First-principles data

Formula, Method, Remark, Electron barrier height [eV], Hole barrier height [eV]
RuO₂(100) contact on CaTiO₃(001), r2SCAN+rVV10 with HSE06 band edges, this method failed a lab check: a barrier's change between two metals on one substrate, 1.13, 2.80
Pmn21 WTe2(001) on P4/nmm SrHBr(001), r2SCAN+rVV10 with HSE06 band edges, this method failed a lab check: a barrier's change between two metals on one substrate, 2.39, 2.39
Li(100) contact on RuGe(100), r2SCAN+rVV10 with HSE06 band edges, this method failed a lab check: a barrier's change between two metals on one substrate, 0.325, 0.225
Zn(101̄0) contact on CuSbS₂(001), r2SCAN+rVV10 with HSE06 band edges, this method failed a lab check: a barrier's change between two metals on one substrate, 0.684, 0.956
Fd-3m ScNi2(110) on Pbcn AlTaO4(010), r2SCAN+rVV10 with HSE06 band edges, this method failed a lab check: a barrier's change between two metals on one substrate, 0.562, 4.42
"Mg(0001) contact on RbCaF₃(100), lattice match 2", r2SCAN+rVV10 with HSE06 band edges, this method failed a lab check: a barrier's change between two metals on one substrate, 2.25, 6.47
monolayer MoSe2 on Mo(111), r2SCAN+rVV10 with HSE06 band edges, "this method failed a lab check: a barrier's change between two contacts, against spectra", 0.756, 1.05
Im-3m W(110) on F-43m BeS(110), r2SCAN+rVV10 with HSE06 band edges, this method failed a lab check: a barrier's change between two metals on one substrate, 1.27, 2.81
Gd₂BiO₂(101) contact on La₂SiO₅(100), r2SCAN+rVV10 with HSE06 band edges, this method failed a lab check: a barrier's change between two metals on one substrate; 4f levels left out, 2.12, 4.12
Cmcm SrSn(010) on I4/mcm KN3(101), r2SCAN+rVV10 with HSE06 band edges, this method failed a lab check: a barrier's change between two metals on one substrate, 1.38, 4.14
"Ag(110) contact on Ba₂ZnAs₂(110), lattice match 2", r2SCAN+rVV10 with HSE06 band edges, this method failed a lab check: a barrier's change between two metals on one substrate, 0.450, 0.666
Co₂Si(100) contact on SrSiO₃(111̄), r2SCAN+rVV10 with HSE06 band edges, this method failed a lab check: a barrier's change between two metals on one substrate, 2.11, 4.34